DFT results

Compound & Case & Method & Remark & Core-level Ti 2p3/2 binding energy (from the vacuum level of the adsorbate-free surface, calibrated to one measured line) [eV] \\
\hline
bare anatase-phase TiO₂ (101) substrate & surface Ti atom (bonded to 5 O, and to O of the adsorbate; 0.7 Å below the adsorbate-free surface's top heavy atom) beside intact adsorbed iPrOH, coverage 0.86 per nm² & PBEsol ΔSCF on r²SCAN+rVV10 geometries & its calibration, in a metal, may not carry over; less sure for a transition metal in a compound & 463.02 \\
OH- and H-passivated Ge(100)-2×1 (one of each per dimer, OH lining one side of the row and H the other) & Ti atom (in Cl3Ti; bonded to 3 Cl, and to O of the surface) of the adsorbed product of the step O-H* + TiCl4 → O-TiCl3* + HCl, coverage 0.78 per nm² & r²SCAN ΔSCF on r²SCAN+rVV10 geometries & its lab check passed, but had no case like this; its calibration, in a metal, may not carry over; the product may have lower forms; less sure, as electrons probably drifted into a level that the hole pulls down; less sure for a transition metal in a compound & 461.88 \\